Calculated properties

PET-MAD-S 1.6 (machine-learned potential) gives CdPb2SeTe2 (I4mm) a mean atomic volume of 31.0 Å³/atom.
rVV10 gives HfZr3N4 (P-6m2) a calculated bandgap of 0.00 eV.
optB88-vdW gives TaP (tantalum phosphide) (Fm-3m) a density of states within about 0.2 eV of the Fermi energy of 0.705 states/eV per atom, an avg. Fermi velocity v_F of 7.184 10⁵ m/s, a G_VRH of 82.14 GPa, a Hill Young's modulus E_H of 214.0 GPa, an E − E(WC-type) of 494.1 meV per atom and a Poisson's ratio (Voigt–Reuss–Hill average) of 0.303.
SCAN gives CaSO4 (F-43m) a calculated direct band gap of 5.665 eV.
LDA predicts that InBNP (P-6m2) has a lowest optical phonon frequency at Γ (imaginary shown as negative) of -412.9 1/cm.
rev-vdW-DF2 predicts that PbSrAsI (R3m) has a cell parameter a of 4.425 Å, a lattice parameter c of 24.49 Å, a crystal density of 5.957 g/cm^3 and an average nearest-neighbor distance ⟨d_NN⟩ of 3.075 Å.
HSE06 predicts that a 2D slab of SnS2 (tin sulfide) (same cell size and shape as WS2) has a calculated bandgap of 0.00 eV.
PBE+U gives Ba2CaMn3O6 (Fmmm) a cell parameter a of 9.065 Å, a lattice constant b of 11.93 Å and a lattice parameter c of 14.62 Å.
HSE06@PBE predicts that HfGeO4 (Cmmm) has a calculated direct band gap of 3.224 eV.
PBEsol+D3(BJ) predicts that Cd3Mg3SeTe5 (P3m1) (strained +1.5% in shear between [11-20] and [1-100]) has a conduction-band effective mass of 0.11 m_0.
PW91 predicts that MoCu intermetallic (R-3m) has an E_form of 0.33 eV/atom.
r2SCAN+rVV10 gives MnCo3 intermetallic (P4/mmm) (-2% biaxial strain parallel to (001)) a calculated bandgap of 0.00 eV.
RPBE predicts that BaFe2PbO6 (barium iron lead oxide) (P4/mmm) (-2.4% (001) biaxial strain, out-of-plane dimension fixed) has a calculated bandgap of 0.00 eV.
HSE06 gives In2PAs (P-4m2) (+1% biaxial strain in the (001) plane) a calculated bandgap of 1.03 eV.
GGA-PBE gives HfSiC2 (P3m1) (-1.5% biaxial strain parallel to (11-20)) an ε_⊥ (normal to the (11-20) plane) of 1.144 %.
r²SCAN gives ReO3-type AlF3 (-1% biaxial strain parallel to (001)) a conduction-band effective mass of 0.57 m_0.